DFT results

When SrYKSe3 (Cmcm) is calculated with DFT-HSE06 (remark: doubtful: it includes the strain energy of another functional's geometry), the formation energy from the elements is -1.79 eV atom⁻¹. We ran RPA@r2SCAN on Ta2W3Pb (Cmmm) and found that its formation energy from the elements is 0.35 eV atom⁻¹. When RbNa2ReO4 (I-4) is calculated with DFT-r2SCAN, the formation energy from the elements is -1.76 eV atom⁻¹. When B10N8AsP (C222) is calculated with PET-MAD-S 1.6 (machine-learned potential), the formation energy from the elements is -0.81 eV atom⁻¹. When YRu2GeSi (I4mm) is calculated with RPA@r2SCAN (remark: doubtful: it includes the strain energy of another functional's geometry), the formation energy from the elements is -0.78 eV atom⁻¹. When Au3BiSe4 (I-42m) is calculated with DFT-PBEsol, the formation energy from the elements is 0.04 eV atom⁻¹. When CuZnS2 (P3m1) is calculated with SevenNet-l3i5 (machine-learned potential), the formation energy from the elements is -0.44 eV atom⁻¹. When ordered PbSe0.8Te0.2 (I4/mmm) is calculated with DFT-PBEsol, the formation energy from the elements is -0.49 eV atom⁻¹. We ran r2SCAN+SOC on Ga4SbSe3 (I4/mmm) and found that its formation energy from the elements is -0.31 eV atom⁻¹. When FeAg12In3 (P4/mmm) is calculated with DFT-PBEsol, the formation energy from the elements is 0.05 eV atom⁻¹. We ran rVV10 on YScH2ClI3 (P3m1) and found that its formation energy from the elements is -1.46 eV atom⁻¹. When TaPt7 (C2/m) is calculated with r2SCAN-L (remark: doubtful: it includes the strain energy of another functional's geometry), the formation energy from the elements is -0.40 eV atom⁻¹. We ran DFT-r2SCAN on HfWSiGe (P21/m) and found that its formation energy from the elements is -0.22 eV atom⁻¹. We ran DFT-r2SCAN on BaScCoO6 (P312) and found that its formation energy from the elements is -1.86 eV atom⁻¹. When ZrSnTe4 (Cmc21) is calculated with r2SCAN+rVV10, the formation energy from the elements is -0.64 eV atom⁻¹. When Au3TaS3Te (R3m) is calculated with MACE-MPA-0 (machine-learned potential), the formation energy from the elements is -0.32 eV atom⁻¹. We ran DFT-HSE06 on Ge4SSe2Te (P2/m) (remark: doubtful: it includes the strain energy of another functional's geometry) and found that its formation energy from the elements is -0.07 eV atom⁻¹. We ran DFT-HSE06 on Hf2Mn (I4/mmm) and found that its formation energy from the elements is 0.42 eV atom⁻¹. When C4H4GaI3N2 (P-1) is calculated with optPBE-vdW (remark: doubtful: it includes the strain energy of another functional's geometry), the formation energy from the elements is -0.26 eV atom⁻¹. We ran SevenNet-0 (machine-learned potential) on Ni12AlBi3 (P4/mmm) and found that its formation energy from the elements is -0.03 eV atom⁻¹. When inverse perovskite Ti3InN is calculated with DFT (LDA) (remark: doubtful: it includes the strain energy of another functional's geometry), the formation energy from the elements is -1.10 eV atom⁻¹. We ran MACE-MPA-0 (machine-learned potential) on NiAg7 (I4/mmm) and found that its formation energy from the elements is 0.09 eV atom⁻¹. When Ba2Ag2ZnO2S2 (I4/mmm) is calculated with DFT-PBEsol, the formation energy from the elements is -1.46 eV atom⁻¹. When SnSi6CGe6 (R3m) is calculated with MACE-MPA-0 (machine-learned potential), the formation energy from the elements is 0.22 eV atom⁻¹.